Calculated properties

[r²SCAN-D4/SMD//B3LYP-D4 with no outer waters] aqueous conversion of [Fe(C3H7NO2)(OH)(H2O)4]²⁺ (octahedral, sextet, ligand bound by 1 carboxyl O, protonated at amine N) to [Fe(C3H7NO2)(OH)(H2O)3]²⁺ (octahedral, sextet, ligand bound by 2 carboxyl O, protonated at amine N), balanced by liquid water; ligand, in any protonation state: β-alaninate (remark: not checked against measurements): standard Gibbs energy change at 25 °C = 0.7 kJ/mol
[PBE0-D3(BJ)/SMD//B3LYP-D4 with no outer waters] aqueous conversion of [Mn(NH3)3(OH)(H2O)]⁺ (trigonal bipyramidal, sextet) to [Mn(NH3)3(OH)]⁺ (tetrahedral, sextet), liquid water as the balancing species (remark: not checked against measurements): standard Gibbs energy change at 25 °C = -4.9 kJ/mol
[PBE0-D3(BJ)/SMD//B3LYP-D4 with no outer waters] aqueous conversion of [Ce(H2PO4)(OH)(H2O)6]²⁺ (dodecahedral, singlet, ligand bound by 1 phosphoryl O, protonated at phosphoryl O ×2) to [Ce(H2PO4)(OH)(H2O)7]²⁺ (tricapped trigonal prismatic, singlet, ligand bound by 1 phosphoryl O, protonated at phosphoryl O ×2), balanced by liquid water; ligand, in any protonation state: phosphate (remark: not checked against measurements): standard Gibbs energy change at 25 °C = 17.4 kJ/mol
[r²SCAN-D4/SMD//B3LYP-D4 with no outer waters] aqueous conversion of [ZrCl3(H2O)4]⁺ (pentagonal bipyramidal, singlet) to [ZrCl3(H2O)3]⁺ (octahedral, singlet), liquid water as the balancing species (remark: not checked against measurements): standard Gibbs energy change at 25 °C = 4.1 kJ/mol
[r²SCAN-D4/SMD//B3LYP-D4 with no outer waters] aqueous conversion of [Ru(C6H4O2)(H2O)4] (octahedral, singlet, ligand bound by 2 phenolic O) to [Ru(C6H5O2)(OH)(H2O)4] (octahedral, singlet, ligand bound by 1 phenolic O, protonated at phenolic O), balanced by liquid water; ligand, in any protonation state: catecholate (remark: not checked against measurements): standard Gibbs energy change at 25 °C = 32.0 kJ/mol
[PBE0-D3(BJ)/SMD//B3LYP-D4 with no outer waters] aqueous conversion of [CeO(H2O)6]²⁺ (pentagonal bipyramidal, singlet) to [CeO(H2O)5]²⁺ (octahedral, singlet), liquid water as the balancing species (remark: not checked against measurements): standard Gibbs energy change at 25 °C = 5.0 kJ/mol
[r²SCAN-D4/SMD//B3LYP-D4 with no outer waters] aqueous conversion of [Co(C3H5O3)(H2O)5]⁺ (octahedral, quartet, ligand bound by 1 carboxyl O, protonated at alcohol O) to [Co(C3H5O3)(H2O)3]⁺ (trigonal bipyramidal, quartet, ligand bound by 1 alcohol OH and 1 carboxyl O, protonated at coordinated alcohol O), balanced by liquid water; ligand, in any protonation state: L-lactate (remark: not checked against measurements): standard Gibbs energy change at 25 °C = 10.9 kJ/mol
[ωB97M-V/SMD//B3LYP-D4 with no outer waters] aqueous conversion of [Cu(C6H4N3)(H2O)] (linear, singlet, ligand bound by 1 ring N) to [Cu(C6H5N3)(OH)] (linear, singlet, ligand bound by 1 ring N, protonated at ring N), balanced by liquid water; ligand, in any protonation state: benzotriazole (remark: not checked against measurements): standard Gibbs energy change at 25 °C = 13.5 kJ/mol
[ωB97M-V/SMD//B3LYP-D4 with no outer waters] aqueous conversion of [Ti(C7H4O3)(OH)2(H2O)2] (distorted octahedral, singlet, ligand bound by 1 carboxyl O and 1 phenolic O) to [Ti(C7H5O3)(OH)3] (trigonal bipyramidal, singlet, ligand bound by 1 carboxyl O and 1 phenolic O, protonated at carboxyl O), balanced by liquid water; ligand, in any protonation state: salicylate (remark: not checked against measurements): standard Gibbs energy change at 25 °C = 8.0 kJ/mol
[r²SCAN-D4/SMD//B3LYP-D4 with no outer waters] aqueous conversion of [Co(C6H5O3)(H2O)4]⁺ (octahedral, quartet, ligand bound by 1 carbonyl O and 1 phenolic O) to [Co(C6H5O3)(H2O)3]⁺ (trigonal bipyramidal, quartet, ligand bound by 1 carbonyl O and 1 phenolic O), balanced by liquid water; ligand, in any protonation state: maltolate (remark: not checked against measurements): standard Gibbs energy change at 25 °C = 12.0 kJ/mol
[ωB97M-V/SMD//B3LYP-D4 with no outer waters] aqueous conversion of [In(NO3)2(H2O)4]⁺ (octahedral, singlet, ligand bound by 2 O) to [In(NO3)2(H2O)4]⁺ (pentagonal bipyramidal, singlet, ligand bound by 3 O), ligand, in any protonation state: nitrate (remark: not checked against measurements): standard Gibbs energy change at 25 °C = -9.9 kJ/mol
[LC-ωPBE-D3(BJ)/SMD//B3LYP-D4 with no outer waters] the aqueous conversion of [Ni(C2H4NO2)2(H2O)2] (octahedral, triplet, ligand bound by 2 amine N and 2 carboxyl O) to [Ni(C2H4NO2)2(H2O)3] (octahedral, triplet, ligand bound by 2 amine N and 1 carboxyl O), balanced by liquid water; ligand, in any protonation state: glycinate (remark: not checked against measurements): standard Gibbs energy change at 25 °C = 28.7 kJ/mol
[ωB97M-V/SMD//B3LYP-D4 with 12 explicit outer waters and a learned potential's vibrations] aqueous conversion of [Ta(C4H4O5)(OH)3(H2O)] (octahedral, singlet, ligand bound by 1 alcohol O and 1 carboxyl O, protonated at carboxyl O) to [Ta(C4H4O5)(OH)3] (octahedral, singlet, ligand bound by 1 alcohol O and 2 carboxyl O, protonated at carboxyl O), balanced by liquid water; ligand, in any protonation state: L-malate (remark: not checked against measurements; unsure by about 10 kJ/mol): standard Gibbs energy change at 25 °C = 12.0 kJ/mol
[LC-ωPBE-D3(BJ)/SMD//B3LYP-D4 with no outer waters] the aqueous conversion of [Ba(NH3)(OH)(H2O)6]⁺ (distorted square antiprismatic, singlet) to [Ba(NH3)(OH)(H2O)5]⁺ (capped octahedral, singlet), balanced by liquid water (remark: not checked against measurements): standard Gibbs energy change at 25 °C = 8.8 kJ/mol
[ωB97M-V/SMD//B3LYP-D4 with no outer waters] aqueous conversion of [FeCl2(OH)(H2O)2] (distorted trigonal bipyramidal, sextet) to [FeCl2(OH)(H2O)3] (octahedral, sextet), liquid water as the balancing species (remark: not checked against measurements): standard Gibbs energy change at 25 °C = 3.7 kJ/mol
[LC-ωPBE-D3(BJ)/SMD//B3LYP-D4 with no outer waters] the aqueous conversion of [Ta(C2O4)(OH)4]⁻ (distorted octahedral, singlet, ligand bound by 2 carboxyl O) to [TaO(C2O4)(OH)2(H2O)]⁻ (octahedral, singlet, ligand bound by 2 carboxyl O), balanced by liquid water; ligand, in any protonation state: oxalate (remark: not checked against measurements): standard Gibbs energy change at 25 °C = 6.1 kJ/mol